Calculated properties

## Mg5Pt10Si16 (space group F-43m)
r2SCAN results
average Mg vibrational frequency ωav: 204 1/cm
average Pt vibrational frequency ωav: 114 1/cm
average Si vibrational frequency ωav: 315 1/cm

## minrecordite (C2CaO6Zn)
r2SCAN results
average Ca vibrational frequency ωav: 211 1/cm
average Zn vibrational frequency ωav: 165 1/cm
average C vibrational frequency ωav: 1013 1/cm
average O vibrational frequency ωav: 517 1/cm

## Al2MgS6Te (space group C2/c)
r2SCAN results
average Mg vibrational frequency ωav: 227 1/cm
average Al vibrational frequency ωav: 320 1/cm
average Te vibrational frequency ωav: 116 1/cm
average S vibrational frequency ωav: 239 1/cm

## MgRuO4 (space group P21/c)
r2SCAN results
average Mg vibrational frequency ωav: 311 1/cm
average Ru vibrational frequency ωav: 246 1/cm
average O vibrational frequency ωav: 445 1/cm

## AgCr4GaSe8 (space group F-43m)
r2SCAN results
average Ag vibrational frequency ωav: 99 1/cm
average Ga vibrational frequency ωav: 159 1/cm
average Cr vibrational frequency ωav: 223 1/cm
average Se vibrational frequency ωav: 159 1/cm

## NaSnN (space group P63mc)
r²SCAN+rVV10 results
average Na vibrational frequency ωav: 185 1/cm
average Sn vibrational frequency ωav: 147 1/cm
average N vibrational frequency ωav: 445 1/cm

## NiGa2CrO6 (space group C2/c)
r²SCAN+U results
mean phonon frequency: 388 1/cm
Debye temperature from the mean phonon frequency: 745 K
largest phonon band gap: 0 1/cm
vibrational energy at 0 K: 72.2 meV per atom
specific heat at constant volume at 298 K: 0.531 J g⁻¹ K⁻¹

## Gd4O19Ru6 (space group I23)
r2SCAN results
mean phonon frequency: 358 1/cm
Debye temperature from the mean phonon frequency: 686 K
largest phonon band gap: 65 1/cm
vibrational energy at 0 K: 66.5 meV per atom
specific heat at constant volume at 298 K: 0.358 J g⁻¹ K⁻¹

## H7LaMg2 (space group P4_12_12)
r2SCAN results
average La vibrational frequency ωav: 123 1/cm
average Mg vibrational frequency ωav: 237 1/cm
average H vibrational frequency ωav: 953 1/cm

## GeS3Tl2 (space group P-1)
r²SCAN+rVV10 results
average Tl vibrational frequency ωav: 41 1/cm
average Ge vibrational frequency ωav: 206 1/cm
average S vibrational frequency ωav: 213 1/cm

## double half-Heusler InNi2SbTi2
r2SCAN results
average Ti vibrational frequency ωav: 222 1/cm
average Ni vibrational frequency ωav: 211 1/cm
average In vibrational frequency ωav: 146 1/cm
average Sb vibrational frequency ωav: 154 1/cm

## Ca2GeO4 (space group Pnma)
r2SCAN results
average Ca vibrational frequency ωav: 227 1/cm
average Ge vibrational frequency ωav: 295 1/cm
average O vibrational frequency ωav: 434 1/cm